First-principles data

[LAK with a full core hole on r2SCAN geometries] a-InGaZnO4 (low density, 5.53 g/cc), O atom (neighbours Ga at 1.81 Å (which has 4 O), In at 2.09 Å (5 O), In at 2.15 Å (5 O), Zn at 2.37 Å (5 O)), undefected host, quenched structure no. 8, broadening width 1 eV, energies corrected to reproduce the experimental peak in ZnO (remark: such values missed their lab check; a learned potential made the glass): oxygen K-edge photoabsorption onset (defined by σ reaching 0.25 Mb) = 532.23 eV, intensity-weighted mean energy of the O K-edge absorption (528–548 eV) = 538.72 eV, E_peak (O K-edge XAS, peak 1 of 2) = 533.6 eV, hν at the 2nd of 2 O K-edge absorption maxima = 535.9 eV